Calculated properties

| Compound | Symmetry | Theory | Spin Hall conductivity in r2SCAN [ħ/e S/cm] | Spin Hall conductivity in r2SCAN with the spin along its own flow [ħ/e S/cm] |
|---|---|---|---|---|
| hexagonal TlTaTe₂ | P-6m2 | r²SCAN, intrinsic part, bands filled at 300 K | 52 | 376 |